Calculated properties

- Co₂FeMn₃Ni₆ (space group Pmm2), (001) plane strained biaxially by +1%: DFT-HSE06 magnetic moment 1.81 μB/atom